Simulation summary

| Crystal | Symmetry | Case | Theory | Remark | Result |
|---|---|---|---|---|---|
| Pt$_3$RhZn$_4$ | P4/mmm | Ga$_\text{Zn}$, 1 in 16 | SOGGA | doubtful: the cells may differ in a second way, such as a distortion that only some of them made, so their differences needn't come from the stated change | DOS within ~0.4 eV of E$_F$ 0.277 states/eV per atom |
| Br$_3$F$_4$IRb$_4$ | Amm2 | - | SevenNet-l3i5 (machine-learned potential) | - | formation energy -1.89 eV/atom |
| CV$_2$(110) slab | Pbcn | 7.1 Å film | PBEsol | - | DOS within ~0.2 eV of E$_F$ 0.960 states/eV per atom |
| PdYZn(10$\bar{1}$0) slab | P$\bar{6}$2m | 18.7 Å film | HSE06 | - | calculated energy gap 0.00 eV |